DFT results

low-density amorphous InGaZnO4 (4.75 g/cm³), O atom (bonded to 2 In and 1 Ga; 3.84 Å from the defect) at interstitial H (charge -1; as H on metal; nearest metals Zn at 1.7 Å, In at 2.1 Å, Zn at 2.9 Å, In at 2.9 Å and Ga at 3.3 Å) / r2SCAN (remark: such values missed their lab check; a learned potential made the glass; usually not the lowest form at this charge) / ¹⁷O quadrupolar coupling constant C_Q: 5.35 MHz / η (EFG): 0.42